Simulation summary

- tetragonal Y2Fe (1 0 0) [#140]: PBE surface energy 0.74 J/m2
- tetragonal Cs3Hg2F7 [#139]: r²SCAN density 6.14 g/cm³, energy above competing phases 0 meV/atom, cohesive energy 3.07 eV/atom